O vacancy close to the interface between SiO2 and 4H-SiC(11-20), layer: amorphous SiO2, distance from interface 2: 0.6 Å, bonded atoms: 1 C + 1 Si / r²SCAN (remark: one site in one model; shallow levels aren't counted) / stable charge state at the VBM of 4H-SiC: 1 e / stable charge state for EF at the 4H-SiC conduction band minimum: 0.00 e